Compound  System  Functional  Remark  Valence band maximum relative to the vacuum above [eV]  Conduction band minimum relative to the vacuum above [eV]
an antiparallel bilayer of MoSe2 in AbA BaB stacking  sites lettered from the bottom, anions in capitals  rev-vdW-DF2  not checked against measurements  -5.366  -4.198